Within LDA, AgCuAu<sub>2</sub>Sn<sub>2</sub>(001) in #71 (20.3 Å thick) is found to have an E<sub>vac</sub> − E<sub>F</sub> of 4.80 eV.

The (100) surface of PdAu4Ag3 in I4/mmm (8.1 Å film) was studied in HSE12s, where its E<sub>vac</sub> − E<sub>F</sub> equals 4.56 eV.

The (010) surface of Zr5C4N in Immm (9.3 Å film) was studied in r2SCAN, where its E<sub>vac</sub> − E<sub>F</sub> equals 3.42 eV.

Co<sub>4</sub>Pd(10-11) in #166 (6.6 Å thick) was studied in r2SCAN, where its E<sub>vac</sub> − E<sub>F</sub> equals 4.58 eV.

Within HISS, Nb<sub>4</sub>NiInC<sub>2</sub>(11-20) in #187 (7.8 Å thick) is found to have an E<sub>vac</sub> − E<sub>F</sub> of 3.49 eV.

Within HSE12s, a (100) film of CaMn2NP (about 7 Å thick (on the ordered crystal's own axes)) (remark: doubtful: this k-mesh is coarse for a metal) is found to have an E<sub>vac</sub> − E<sub>F</sub> of 3.41 eV.

An atomically thin sheet of TaNi<sub>2</sub>S<sub>3</sub> in #11 (1-layer-thick film) was studied in LDA, where its E<sub>vac</sub> − E<sub>F</sub> equals 5.54 eV.

CoSn<sub>4</sub>(101) in #125 (8.3 Å thick) was studied in SOGGA, where its E<sub>vac</sub> − E<sub>F</sub> equals 4.28 eV.

A (10-10)-oriented slab of Y<sub>3</sub>Rh<sub>2</sub>Au<sub>3</sub> (slab thickness of about 12 Å, surface indexed in the ordered cell) was studied in r2SCAN, where its E<sub>vac</sub> − E<sub>F</sub> equals 3.36 eV.

Within PBEsol, Ti<sub>3</sub>GaAl<sub>2</sub>(100) in #12 (8.4 Å thick) is found to have an E<sub>vac</sub> − E<sub>F</sub> of 4.00 eV.

Sc<sub>5</sub>AsSe<sub>5</sub>(100) in #12 (17.1 Å thick) was studied in HSE12s, where its E<sub>vac</sub> − E<sub>F</sub> equals 3.54 eV.

Within LDA, MgIrRhAl(110) in #216 (8.5 Å thick) is found to have an E<sub>vac</sub> − E<sub>F</sub> of 4.77 eV.

TiMn<sub>2</sub>O<sub>6</sub>(10-10) in #162 (16.5 Å thick) was studied in GAM (remark: not the ground state), where its E<sub>vac</sub> − E<sub>F</sub> equals 5.72 eV.

Within PBEsol, the (110) surface of Ru2NiAl2 in I4mm (8.3 Å film) is found to have an E<sub>vac</sub> − E<sub>F</sub> of 4.92 eV.

A (110)-oriented slab of LaYInGa (about 8 Å thick, with lead in place of the outermost indium) was studied in MGGAC, where its E<sub>vac</sub> − E<sub>F</sub> equals 3.79 eV.

Within LDA, the (101) surface of VIr2 in I41/amd (7.4 Å film) is found to have an E<sub>vac</sub> − E<sub>F</sub> of 4.53 eV.

Sc<sub>3</sub>Ag<sub>2</sub>Ga<sub>4</sub>(010) in #12 (8.8 Å thick) was studied in HSE06, where its E<sub>vac</sub> − E<sub>F</sub> equals 4.15 eV.

Within r2SCAN+D3(BJ), La<sub>4</sub>In<sub>2</sub>O(100) in #139 (7.3 Å thick) is found to have an E<sub>vac</sub> − E<sub>F</sub> of 2.70 eV.

Within r2SCAN, RuRhZnSn(110) in #216 (6.5 Å thick) is found to have an E<sub>vac</sub> − E<sub>F</sub> of 4.64 eV.

The (010) surface of NbWPd2Si2 in P21/m (3.7 Å film) was studied in r2SCAN+SOC, where its E<sub>vac</sub> − E<sub>F</sub> equals 4.66 eV.

AuAgSb(110) in #216 (18.2 Å thick) was studied in MGGAC, where its E<sub>vac</sub> − E<sub>F</sub> equals 5.02 eV.

IrIn(010) in #12 (8.9 Å thick) was studied in LDA, where its E<sub>vac</sub> − E<sub>F</sub> equals 4.79 eV.

The (100) surface of HfNi2B2 in I4/mmm (8.5 Å film) was studied in PBEsol, where its E<sub>vac</sub> − E<sub>F</sub> equals 4.53 eV.

Within PBEsol, a (100)-oriented slab of In<sub>8</sub>Al (about 10 Å thick, with cadmium in place of the outermost indium) (remark: doubtful) is found to have an E<sub>vac</sub> − E<sub>F</sub> of 3.92 eV.